hybrid DFT (HSE06) run on dangling bond of As3≡Ga• type near the GaAs(110)/HfO2 interface, 0.9 Å into the GaAs from interface 2, lower (110) face of GaAs against HfO2 (remark: one site in one model; this method failed its lab check on Si and SiC) finished: position of the vertical +1 → 0 level above the top of the valence band of GaAs = 1.70 eV, ionic relaxation energy in charge state 0 after a vertical transition from charge state +1 = 0.58 eV, position of the vertical 0 → +1 level above the top of the valence band of GaAs = 0.45 eV, ionic relaxation energy in charge state +1 after a vertical transition from charge state 0 = 0.66 eV, configuration-coordinate difference ΔQ between the +1 and 0 charge states = 5.2 amu^½ Å
hybrid DFT (HSE06) run on Ga on As's site near the interface of pseudomorphic Al0.25Ga0.75As on GaAs(001), 4.9 Å into the Al0.25Ga0.75As from interface 1, at a site bonded to 1 Al + 3 Ga (remark: one site in one model; this method missed its lab check) finished: position of the vertical 0 → -1 level above the top of the valence band of GaAs = 0.65 eV, ionic relaxation energy in charge state -1 after a vertical transition from charge state 0 = 0.26 eV, position of the vertical -1 → 0 level above the top of the valence band of GaAs = 0.20 eV, ionic relaxation energy in charge state 0 after a vertical transition from charge state -1 = 0.19 eV, configuration-coordinate difference ΔQ between the 0 and -1 charge states = 3.3 amu^½ Å